LDA gives Pt2CoPdNi4Si4 (Amm2, no. 38) a density of states within about 0.4 eV of the Fermi level of 0.359 states/eV per atom.
AM05 gives Zr2S2SeTe (P21/m, no. 11) a density of states within about 0.4 eV of the Fermi level of 0.200 states/eV per atom.
HSE06 predicts that MgAg4P2 (P42/mnm, no. 136) (remark: doubtful) has a density of states within about 0.4 eV of the Fermi level of 0.070 states/eV per atom.
PBEsol gives Rh5Pt (P4/mmm, no. 123) a density of states within about 0.4 eV of the Fermi level of 1.429 states/eV per atom.
mBEEF predicts that Pd5Bi (Cmme, no. 67) has a density of states within about 0.4 eV of the Fermi level of 0.730 states/eV per atom.
HSE06 predicts that Sc5HfN6 (C2/m) (-1.5% uniaxial strain along [100], other dimensions held) has a density of states within about 0.4 eV of the Fermi level of 0.102 states/eV per atom.
MS-PBEl predicts that Sr3RuS6 (R-3c, no. 167) (remark: doubtful: the average over energy may be far from the value at the Fermi level itself, and can even change the other way) has a density of states within about 0.4 eV of the Fermi level of 0.654 states/eV per atom.
HSE06 predicts that WMo2TaO8 (P2/m) (+1.12% shear strain between [100] and [001]) has a density of states within about 0.4 eV of the Fermi level of 0.251 states/eV per atom.